{"compound": "reduced-density amorphous InGaZnO4 (ρ = 5.24 g cm⁻³)", "system": "In atom (neighbours O at 2.11, 2.14, 2.16, 2.17, 2.25 and 2.30 Å; nearest metal Zn at 3.06 Å; 2.96 Å from the defect) at interstitial H (charge 0; as H on metal; nearest metals Zn at 1.8 Å, In at 2.7 Å, In at 3.0 Å, Zn at 3.4 Å and Zn at 3.5 Å)", "method": "HSE06 on r2SCAN geometries", "remark": "a learned potential made the glass; this method's Ga and In couplings were 30 to 70% too small in two measured radicals; the isotropic part lacks core polarization; this form is never the stable one in HSE06", "isotropic ¹¹⁵In hyperfine coupling [MHz]": -34.3, "principal ¹¹⁵In hyperfine value (smallest in size) [MHz]": -33.0, "principal ¹¹⁵In hyperfine value (middle in size) [MHz]": -33.9, "principal ¹¹⁵In hyperfine value (largest in size) [MHz]": -36.0}
{"compound": "an isolated pair of neutral Rb and Nb atoms", "system": "lowest electronic state found, relative to the separate atoms", "method": "scalar-relativistic MP2", "remark": "not checked against measurements", "interaction energy (0.9 Å apart) [eV]": 306.8, "interaction energy (1 Å apart) [eV]": 200.6, "interaction energy (1.1 Å apart) [eV]": 132.6, "interaction energy (1.2 Å apart) [eV]": 88.32, "interaction energy (1.3 Å apart) [eV]": 59.39, "interaction energy (1.4 Å apart) [eV]": 39.75}